Simulation summary

compound & symmetry & case & functional & remark & result \\
\hline
HfO2 & Pca21 & Ta on Hf's site next to Y on Hf's site & r2SCAN meta-GGA & some electrons of Ta_Hf–Y_Hf(-3) may be the host's own & E$_{bind}$ (($\mathrm{Ta_{Hf}}$–$\mathrm{Y_{Hf}}$)$^{-3}$ formed from $\mathrm{Ta_{Hf}}^{-2}$ + $\mathrm{Y_{Hf}}^{-1}$, > 0 is attractive) 0.01 eV \\
β-Si$_3$N$_4$ & - & substitutional silver on the silicon site ($\mathrm{Ag_{Si}}$) & HSE06 hybrid DFT & - & luminescence band width at room temperature for capture of a hole by the defect with charge -3 0.62 eV \\
BaRh$_2$Ge$_4$S$_6$ & Pbca, orthorhombic & substitutional nitrogen on the sulfur site ($\mathrm{N_{S}}$), Wyckoff position 8c at (0.01, 0.11, 0.96) & r2SCAN with HSE06 band edges & further charges may be stable & unpaired electron count at charge 0 1; unpaired electron count at charge -1 0.00 \\
ZnSn$_x$Si$_{1-x}$As$_2$ (x = 0.375) & I$\bar{4}$2d, tetragonal & randomly mixed alloy & r2SCAN+rVV10 & - & cell volume per atom 23 Å³/atom \\
W2C & Pbcn & neutral C vacancy, C-rich & r2SCAN meta-GGA & - & E$_f$ (unrelaxed) 0.58 eV; change in total magnetization 0.0 μB \\
KClO$_3$ & Pnma, orthorhombic & (100)-oriented surface, 2 O termination above K, from the bulk band edges & HSE06 hybrid DFT & - & valence band maximum below the vacuum level 7.6 eV \\
SrCu$_2$S$_2$ & Pnma, orthorhombic & (210)-oriented surface, S termination above S and Sr, from the bulk band edges & HSE06 hybrid DFT & - & valence band maximum below the vacuum level 5.1 eV \\
SrAu$_2$S$_2$ & I4$_1$/amd, tetragonal & gold interstitial ($\mathrm{Au_{i}}$), optimal growth conditions for forming the defect & r2SCAN+rVV10 with HSE06 band edges & - & energy of formation for net charge -3 with the electron chemical potential at the VBM 8.30 eV \\
tetragonal SrTiO$_3$ & - & vacant oxygen site ($\mathrm{Va_{O}}$) & HSE06 hybrid DFT & sensitive to the host's soft mode; the perfect host can distort, which the reference lacks & total spin moment for q = +2 0 μB \\
Mg$_4$Ag$_2$In$_5$ & P2/m, monoclinic & (001)-oriented surface, MgIn termination above In and, on the other side, In termination above Ag & r2SCAN meta-GGA & - & mean E$_{surf}$ 0.65 J m-2; directionally averaged mean tensile surface stress f 1.0 N/m \\
Na$_2$Mn$_3$Cl$_8$ & R$\bar{3}$m, rhombohedral & (10$\bar{1}$1)-oriented surface, half a layer of Cl termination above Na, from the bulk band edges & r2SCAN+U & - & conduction band minimum below the vacuum level 3.1 eV \\
Cu6Zn3As4S12 & R3 & Ge on As's site, site 3a at 0 0 0.31, in the growth that favours it most & r2SCAN with HSE06 band edges & - & defect formation energy at mid-gap 0.31 eV \\
Tb$_{3}$CuSnS$_{7}$ (terbium copper tin sulfide) & P6$_{3}$ & copper antisite on the terbium site, in the growth limit that most favours this defect & r2SCAN with HSE06 band edges & further charges may be stable & defect formation energy at mid-gap 1.62 eV \\
BaZr0.619Ti0.381O3 & Pm-3m & random alloy & HSE06 hybrid DFT & - & computed band gap including spin-orbit coupling 4.13 eV; computed minimum direct band gap 4.42 eV; computed bandgap bowing coefficient b -0.10 eV \\
InS & Pnnm, orthorhombic & $\mathrm{Va_{S}}$ migration, ion charge: -2, path: the easiest & HSE06 on a learned potential's paths & - & migration energy 0.61 eV \\
KNaCuSi4O10 & P-1 & (001) surface, ending in 2 O over NaCu & r2SCAN meta-GGA & - & E$_{surf}$ 0.8 J m-2 \\
Ti$_3$VO$_7$ & P1, triclinic & randomly mixed alloy & r2SCAN+U & - & formation energy -3.1 eV atom⁻¹ \\
BiCuW2O8 & P-1 & (010) surface, ending in half a plane of BiCu over O & r2SCAN meta-GGA & - & E$_{surf}$ 0.5 J m-2 \\
Li$_2$ScIO$_6$ & R3, rhombohedral & oxygen interstitial ($\mathrm{O_{i}}$), in equilibrium with the competing phases the host would decompose into & r2SCAN with HSE06 band edges & - & defect formation energy at mid-gap 2.53 eV \\
RbLuO2 & R-3m & F on O's site, in the growth that favours it most & r2SCAN with HSE06 band edges & further charges may be stable & defect formation energy at mid-gap 0.27 eV \\
CoSO$_4$ & Cmcm, orthorhombic & (110)-oriented surface, O termination above S and 2 O, from the bulk band edges & r2SCAN+U & - & valence band maximum below the vacuum level 9.8 eV \\
β-NH$_4$LiSO$_4$ & Pna2$_1$, orthorhombic & (010)-oriented surface, H termination above H, NO and 2 H & r2SCAN meta-GGA & - & shift of the outer H atoms toward the vacuum, relative to the slab midplane -0.22 Å \\
fluorite CaF$_2$ & - & hydrogen in an interstitial position ($\mathrm{H_{i}}$) & r2SCAN with HSE06 band edges & - & zero-phonon line (ZPL) for hole capture at q = -1 5.73 eV; lattice relaxation energy for hole capture by the -1 charge state 2.10 eV; average phonon energy for hole capture in charge state -1 46 meV; lower limit of the Huang-Rhys parameter for hole capture at q = -1 45.9; classical nonradiative hole-trapping barrier (defect charge -1 before capture) 1.56 eV; emission maximum assuming radiative hole capture by a center of charge -1 3.63 eV \\
Ca$_3$In$_2$As$_4$ & Pnnm, orthorhombic & neutral vacant arsenic site ($\mathrm{Va_{As}}$), 4g site at (0.26, 0.57, 0), under As-rich conditions & r2SCAN+rVV10 & - & E$_{form}$ 2.2 eV \\
VTe & P4/nmm, tetragonal & (001)-oriented surface, Te termination above 2 V, from the bulk band edges & r2SCAN+rVV10 & - & conduction band minimum below the vacuum level 4.4 eV \\
2H-AgNiO2 & P63/mmc & (0001) surface, ending in half a plane of Ag over O & r2SCAN meta-GGA & - & mean of the two principal surface stresses (tension positive) 1.4 N/m \\
L21 Rh$_2$MnAl & - & neutral vacant rhodium site ($\mathrm{Va_{Rh}}$), Rh-rich & r2SCAN meta-GGA & - & E$_f$ (unrelaxed) 2.16 eV; change in total magnetization 0.0 μB \\
SnO & Pca2$_1$, orthorhombic & (010)-oriented surface, Sn termination above O & r2SCAN+rVV10 & - & E$_{surf}$ 0.2 J m-2 \\
Ca$_2$V$_2$O$_7$ & C2/m, monoclinic & (110)-oriented surface, 2 O termination above Ca, from the bulk band edges & HSE06 hybrid DFT & - & conduction band minimum below the vacuum level 3.1 eV \\
4H-SiC & P63mc & Ga on Si's site next to Ti on Si's site & HSE06 hybrid DFT & shallow levels aren't counted & highest stable charge state 0 e; q$_{min}$ (most negative stable charge) -1 e \\
Sr$_2$ZnN$_2$ & I4/mmm, tetragonal & substitutional europium on the strontium site ($\mathrm{Eu_{Sr}}$), optimal growth conditions for forming the defect & r2SCAN with HSE06 band edges & further charges may be stable & defect formation energy at mid-gap -0.08 eV \\
Zr$_3$Pt$_4$ & R$\bar{3}$, rhombohedral & (10$\bar{1}$1)-oriented surface, Pt termination above Zr$_2$Pt & r2SCAN meta-GGA & - & vacuum work function 4.3 eV \\